LC-ωPBE-D3(BJ)/SMD//B3LYP-D4 predicts that the aqueous cleavage of the Ge-O bond of GeH(GeH3)2-OH (a cluster model of germanium) by F⁻ (microsolvated by 3 extra waters, 1 mol/L etchant, associative route) (remark: this method missed its lab check; no saddle was found, so a constrained structure stands in for it) has a Gibbs free energy of the first transition state (Ge-F bond formation) relative to the separated reactants at 25 °C of 66.1 kJ/mol and a relative Gibbs energy of TS3 (Ge-O scission, 25 °C, separated reactants = 0) of 89.5 kJ/mol.

r2SCAN+rVV10 predicts that the reaction Ga-O + H2 → Ga-H + H-O of one molecule with one Ga-O bond in amorphous InGaZnO4 (at one 2.13 Å bond picked for a low transition state, with the attacked Ga bonded to 5 O, and the leaving O to 2 Zn, 1 In and 1 Ga at angles of 93°, 121° and 129° to the bond) (remark: this method missed its lab check on reaction energies; a learned potential made the glass; the search is unsure in glasses with a metal; reducing the cations instead may be far more favourable) has a reaction energy relative to the gas-phase molecule and the pristine glass (negative = exothermic) of 0.68 eV.

HSE06 ΔSCF on r2SCAN+rVV10 geometries gives a surface Al atom (bonded to 5 O and F; 3.2 Å below the surface's top heavy atom; one of 10 alike) of fluorinated α-Al2O3(1-102), with 8.2 terminal F and 8.2 bridging F per nm² (remark: its lab check passed, but had no case like this; the surface is metastable, as it has a lower form; its calibration, in a metal, may not carry over) a binding energy Eb of the aluminum 2p3/2 level with respect to the vacuum level on a scale anchored to one measured peak of 84.69 eV.

r2SCAN+rVV10 gives Ca-substituted m-phase HfO2 (P21/c) with a Ca cation fraction of 6.25% and a compensating O-vacancy fraction of 3.12% (zero stress, one Hf30Ca2O62 special quasirandom structure (SQS)) a mean static relative permittivity at constant strain of 16.9, a lowest eigenvalue of the clamped static dielectric tensor of 14.4, an intermediate principal value of the clamped static dielectric tensor of 17.6 and a maximum principal value of the clamped static dielectric tensor (constant strain) of 18.7.

ωB97M-V/C-PCM//B3LYP-D4 with no outer waters and a literature proton hydration energy gives the aqueous equilibrium [InCl2(H2O)4]⁺ ⇌ [InCl2(OH)(H2O)3] + H⁺ (remark: the same calculation in ωB97M-V/SMD missed its lab check) a −log Ka at 25 °C of 0.2.

r2SCAN ΔSCF on r2SCAN+rVV10 geometries gives a C atom (in CO; bonded to O, and to C and Si of the surface) of reacted CO (turned into C2H3O (with CH3 from the slab, on Si)) on (101) face of alpha-cristobalite (SiO2) bearing 4.9 silicon-bonded CH3 groups per square nanometer (coverage = 0.61/nm2) (remark: not checked against measurements; other products may be lower) an initial-state contribution to the carbon 1s chemical shift from carbon bonded to oxygen in CO vapour of -1.02 eV.

rev-vdW-DF2 gives Al(C2H5)2Cl adsorbed on the Al-terminated (110) surface of γ-TiAl (remark: some starts fell apart, so it may be short-lived) an adsorbate Al–Cl bond length of 2.41 Å.

ωB97M-V/C-PCM//B3LYP-D4 gives the breaking of the Si-N bond by HF2⁻(aq) in SiN_x modeled as the cluster Si(OH)3-NHSiF3 (microsolvated by 3 extra waters, 1 mol/L etchant, associative route) (remark: this method missed its lab check) a Gibbs energy change ΔG for forming the prereaction complex from the separated reactants at 25 °C of 3.5 kJ/mol, a Gibbs free energy difference ΔG at 25 °C of transition state 1 (Si-F formation accompanied by H transfer) with respect to the sum of the isolated reactants of 76.8 kJ/mol, a Gibbs energy change from the separated reactants to the first intermediate (adduct) at 25 °C of 13.1 kJ/mol, a free energy at 25 °C of the second activated complex (2 hydrogen transfers) relative to the sum of the individual reactant free energies of 28.7 kJ/mol, a ΔG(separated reactants → adduct Int2) at 25 °C of 14.4 kJ/mol and a Gibbs free energy of TS3 (2 H transfers) relative to the separated reactants at 25 °C of 50.4 kJ/mol.

harmonic transition-state theory on rev-vdW-DF2 gives the reaction RuH(PF2)2(PF3)2* → Ru(PF2)2(PF3)2* + H* on Ru(0001) (remark: this method missed its lab check on barriers; a bond is so stretched that an adsorbate may be little more than its pieces) a log10 of the forward rate constant in s⁻¹ at 200 °C of 13.0, a log10 of the forward rate constant in s⁻¹ at 300 °C of 13.1 and a log10 of the forward rate constant in s⁻¹ at 400 °C of 13.1.

HSE06 predicts that wurtzite Ga0.75Sc0.25N with La on 16.7% of the cation sites (stress-free, one quasi-random Ga28Sc12La8N48 cell) (remark: not checked against measurements) has a thickness-extensional coupling factor squared, k_t² of 8.0 %.

r2SCAN gives interstitial H in 3C-SiC (space group F-43m) (charge +1) (remark: rough, as an atom is too loosely held to be harmonic; its structure depends on the supercell's size) an on-site IFC of H (softest axis) of 0.9 eV/Å², an intermediate principal on-site spring constant k_mid of hydrogen of 3.3 eV/Å² and a largest eigenvalue of the on-site force-constant matrix of H of 25.9 eV/Å².

ωB97M-V//PBE0-D3(BJ) predicts that the gas-phase reaction GaEt3 + HF → GaEt2F + C2H6 (remark: not checked against measurements; the barrier from the reactants' complex may be much higher) has an apparent enthalpy barrier of the single step at 298 K, relative to infinitely separated reactants of 9.6 kJ/mol, a Gibbs free energy of activation at 298 K and 1 bar (one step, relative to separated reactants) of 52 kJ/mol, a Gibbs free energy of activation at 500 K and 1 bar (one step, relative to separated reactants) of 80 kJ/mol and a Gibbs free energy of activation at 700 K and 1 bar (one step, relative to separated reactants) of 109 kJ/mol.

HISS predicts that F-decorated O vacancy near the interface of amorphous HfO2 on amorphous In2O3 (a-In2O3 side of interface 1, d = 2.4 Å) (remark: one site in one model; a lower structure may be missing; not checked against measurements) has a dissociation energy for release of a free F atom, EF = E_VBM of a-In2O3 of 2.00 eV, a binding energy of F relative to a free F atom (positive if bound), Fermi level at midgap of amorphous In2O3 of 3.48 eV and a F binding energy with EF at the conduction band edge of a-In2O3 (free-atom reference, positive = bound) of 4.96 eV.

HSE06 on r2SCAN+rVV10 geometries gives antipolar orthorhombic (Pbca) Hf0.5Zr0.5O2 with Sc on 6.25% of the cation sites and compensating vacancies on 1.56% of the O sites (clamped to the polar phase's (001) plane at +2% biaxial strain, in its own lowest orientation, one quasi-random Hf15Zr15Sc2O63 cell) (remark: not checked against measurements) a top of the occupied states relative to that of the polar orthorhombic Pca2_1 film, anion-aligned of -0.09 eV and a ΔE_CBM vs polar Pca21 film (anion alignment) of 0.07 eV.

ωB97M-V//ωB97X-D3(BJ) gives the gas-phase dissociative ionization e⁻ + RhCp(CO)(OH2) → RhCp(CO) + H2O⁺ + 2 e⁻ (remark: not checked against measurements; a ground state's spin is unsure) a thermodynamic threshold (T = 0 K) of 13.21 eV.

ωB97M-V/SMD//B3LYP-D4 with 12 explicit outer waters and a learned potential's vibrations predicts that the aqueous conversion of [Sb(OH)3] (trigonal pyramidal, singlet) to [Sb(OH)3(H2O)] (seesaw, singlet) (balancing H2O in the liquid state) (remark: not checked against measurements; unsure by about 10 kJ/mol) has a ΔG° at 25 °C of 4.0 kJ/mol.

r2SCAN with HSE06 band edges gives a C atom occupying a N lattice site (CN) in Al3N4Y (space group Cm) (ordered alloy, Wyckoff position 2a, neighbors: 2 Al + 2 Y, mean distance 1.99 Å) (remark: the host's gap may be too narrow; this method missed its lab check) a (0/1-) defect level above the top of the valence band of 2.25 eV and a (0/1-) defect level below the bottom of the conduction band of 1.46 eV.

LDA predicts that tetragonal-phase ZrO2 with space group P42/nmc (in-plane cell vectors of the polar phase's (111) plane scaled by +1% biaxial strain, own orientation of lowest energy) (remark: the same calculation in r2SCAN+rVV10 missed its lab check) has a relative energy (polar Pca2_1 film = 0) of 13.7 meV per formula unit.

PBEsol on HSE06 geometries gives a vacant Ge site (VGe) in zinc-blende Si0.5Ge0.5 (an ordered alloy, charge -3, spin 1/2, about C2v symmetry, nucleus: Ge with 4 Si at 2.40 to 2.43 Å, 6.51 Å from the atom with the most spin, mean of 2 alike) (remark: a lower, rearranged state exists; the state is in doubt) a ∫(ρ↑ − ρ↓) dV over the atom's Voronoi cell of 0.015 electrons.

r2SCAN+rVV10//rev-vdW-DF2 predicts that SiF2* → SiF* + F* on Mo(110) already carrying 14.3 × 10¹⁴ Si adatoms/cm² (lateral cell area: 1.12 nm²) (remark: the same calculation in rev-vdW-DF2 missed its lab check on clean surfaces' barriers; the saddle has no imaginary mode on a rigid slab) has an activation barrier relative to the adsorbed reactant of 0.76 eV, an ETS − E(separately adsorbed products) of 0.80 eV, an ETS − E(gas-phase reactant) of -1.36 eV and an ETS(covered) − ETS(clean), both relative to the gas phase of 1.18 eV.

r2SCAN+rVV10 predicts that hexafluoroacetylacetone (enol) adsorbed on diamond(100)-(2×1), with one H on each dimer atom (non-dissociative adsorption, θ = 0.99 nm⁻²) has a min. nonbonded d(C···H), C in adsorbate, H in surface of 2.73 Å.

HSE06 + one-dimensional multiphonon theory predicts that Pt at an interstitial site (Pt_{i}) in beta-silicon nitride (total spin moment of 0 μB in the 0 charge state and 1 μB in the -1 charge state) (remark: one charge is never the lowest (negative U); such values missed their lab check badly, and real capture can be far faster) has an electron capture cross-section σn at 300 K via direct multiphonon emission, defect charge q = 0 before capture of 8.1e-16 cm², an electron capture cross-section σn at 150 K via direct multiphonon emission, defect charge q = 0 before capture of 9.9e-16 cm², an electron capture cross-section σn at 450 K via direct multiphonon emission, defect charge q = 0 before capture of 7.7e-16 cm², an electron capture coefficient Cn at 300 K by direct multiphonon capture, initial charge state 0 of 1.1e-08 cm³/s and an apparent activation energy for thermally activated electron capture, from σn(T) near 300 K, capture at charge 0 of 0.00 eV.

CCSD(T) with measured sublimation enthalpies gives the reaction Rh(C2H4)2(acac)(g) + 3 H2O(g) → Rh(s) + 2 C2H4(g) + 5 CO(g) + 13/2 H2(g) (acac: acetylacetonate) a change in enthalpy on reaction, ΔH, at 298 K of 5.42 eV.

PBEsol at r2SCAN's lattice gives C on O's site next to Ti on Hf's site in monoclinic HfO2 (space group P21/c) (charge +2, at a 3-fold site of O, C1 symmetry) an interatomic distance d_C–O from the defect C, averaged over 2 adjacent O atoms of 1.476 Å.

PBEsol on r2SCAN geometries predicts that Hf substituting for Ru at the (110) antiphase boundary in ruthenium aluminide (space group Pm-3m) (R = 1/2[1-11], after in-plane sliding away from the ideal structure) (remark: not checked against measurements) has a segregation energy at the site closest to the fault plane (negative = bound) of 0.034 eV and a segregation energy at the lowest-energy site near the fault (negative = bound) of -0.041 eV.

rev-vdW-DF2 predicts that the reaction 2 Ru(chd)(CO)3(g) + 3 SiH2I2(g) → Ru2Si3(s) + 2 chd(g) + 6 CO(g) + 3 H2(g) + 3 I2(g) (chd: 1,3-cyclohexadiene) (remark: this method missed its lab check, putting depositions too far uphill) has a reaction energy without zero-point or thermal corrections of 6.04 eV, a Gibbs reaction energy at 200 °C, all gases at 1 bar each of -0.03 eV, a Gibbs reaction energy at 300 °C, all gases at 1 bar each of -1.19 eV and a Gibbs reaction energy at 400 °C, all gases at 1 bar each of -2.33 eV.

r2SCAN + SOC + Boltzmann transport with a constant relaxation time predicts that Zr3In (space group Pm-3m) (r2SCAN structure) (remark: the same calculation in r2SCAN missed its lab check on Hall coefficients for a constant mean free path) has a 295 K ordinary Hall coeff. (low field, − for electrons, + for holes) of 2.91 ×10⁻¹⁰ m³/C.

B2GP-PLYP-D3(BJ)//ωB97X-D3(BJ) predicts that the gas-phase dissociation TaOCl2 → TaOCl + Cl (remark: not checked against measurements; a ground state's spin is unsure; lacks the spin-orbit correction) has a bond cleavage energy at 0 K of 5.41 eV.

ωB97M-V/SMD//B3LYP-D4 with no outer waters gives the [Pb(C2H4O7P2)(H2O)]²⁻ anion in water (distorted pyramidal, with the ion at the apex, singlet, ligand bound by 3 phosphoryl O, protonated at alcohol O; ligand, in any protonation state: 1-hydroxyethane-1,1-diphosphonate) a net atomic charge of lead from intrinsic atomic orbitals of 1.25 e, an intrinsic atomic orbital charge on the 1-hydroxyethane-1,1-diphosphonate ligand of -3.26 e, a q_IAO(H2O ligand) of 0.00 e and an IAO charge on the most positive H of 0.407 e.

transition-state theory on r2SCAN+rVV10 predicts that the reaction O-H* + Hf(NMe2)4 → O-Hf(NMe2)3* + HNMe2 (Hf(NMe2)4 = tetrakis(dimethylamido)hafnium) at a full inhibitor layer of acetylacetone (enol) (bound by Hacac + OH* → C5H7O2* + H2O; 2.8 per nm²) on wurtzite CoO(0001) with 5.7 bridging OH per nm² (a model of cobalt's native oxide) (1.40 nm² cell, gas at 10 Pa) (remark: not checked against measurements; from a constrained structure, not a true saddle; the true top may be higher; with estimated vibrations) has a log₁₀ of the net reaction rate per surface site (s⁻¹) at 150 °C, side reactions ignored of -15.8, a log₁₀ of the net reaction rate per surface site (s⁻¹) at 250 °C, side reactions ignored of -13.9 and a log₁₀ of the net reaction rate per surface site (s⁻¹) at 350 °C, side reactions ignored of -12.5.

HSE06 gives a Cu atom occupying an Al lattice site (CuAl) in rhombohedral perovskite lanthanum aluminate (ground-state configuration in each charge state) (remark: rough, as the host's stress is far from linear; it may have changed its form; not checked against measurements) a ΔE_form (-2% biaxial strain, (001) plane, q = -2, EF at VBM) of 450 meV.

r2SCAN-D4/SMD//B3LYP-D4 predicts that Ge-H bond scission by HF in GeH2(GeH3)-H (a Ge model cluster) in water (direct reaction in 1 M etchant without forming an adduct, 3 extra explicit solvent waters) (remark: this method missed its lab check; ωB97M-V's barriers for Ge and SiGe are far above those from measured etch rates) has a Gibbs free energy of activation ΔG‡ at 25 °C for the greatest climb from the reactants or any previously reached minimum of 128.8 kJ/mol and a log10 of the per-bond transition state theory rate in s⁻¹ at 25 °C in 1 M etchant of -9.8.